First-principles data

1. Heusler ScNi2Sn (#225): r2SCAN vibrational free energy (50 K) 28 meV/atom, vibrational free energy (100 K) 24 meV/atom, vibrational free energy (200 K) 4 meV/atom, vibrational free energy (298 K) -27 meV/atom, vibrational free energy (600 K) -166 meV/atom, vibrational free energy (1000 K) -410 meV/atom